crystal	symmetry	system	functional	remark	result
monoclinic ZrO2	-	defect pair of nitrogen incorporated on the oxygen sublattice and an oxygen vacancy defect, charge 0, spin 1/2, on the O site with 4 Zr at a mean 2.21 Å and the O site with 3 Zr at a mean 2.09 Å, about C1 symmetry, nucleus: Zr with 5 O at 2.09 to 2.18 Å and 1 N at 2.12 Å, 4.14 Å from the atom with the most spin	HSE06	not checked against measurements	⁹¹Zr quadrupole coupling constant CQ -64.1 MHz; quadrupole asymmetry parameter 0.81
ordered Hf0.5Zr0.5O2	No. 7	aluminum incorporated on the zirconium sublattice, polar orthorhombic phase, Hf and Zr in alternate (001) planes, charge 0, spin 1/2, about C1 symmetry, nucleus: Zr with 7 O at 2.03 to 2.31 Å, 4.79 Å from the atom with the most spin	DD-PBE0 on HSE06 geometries	a lower, rearranged state exists	⁹¹Zr quadrupole coupling constant CQ 23.5 MHz; spin density integrated over the atom's Voronoi cell 0.001 electrons